Simulation summary

tBuOH adsorbed on α-cristobalite SiO2(101) with 4.9 single silanols per nm², not dissociated, surface concentration 0.61E14 cm-2 by r²SCAN+rVV10 -> shortest donor-H-to-acceptor distance in O-H···O hydrogen bonds from the surface 1.74 Å, largest change in C-O bond length on adsorption 0.022 Å, largest change in O-H bond length on adsorption 0.015 Å
HF adsorbed on the β-Si3N4(0001) surface bearing 6.0 F and 6.0 NH groups per nm², not dissociated, surface concentration 0.67E14 cm-2 by r²SCAN+rVV10 -> shortest hydrogen bond (F-H···F), adsorbate H to acceptor 1.66 Å, largest change in F-H bond length on adsorption 0.016 Å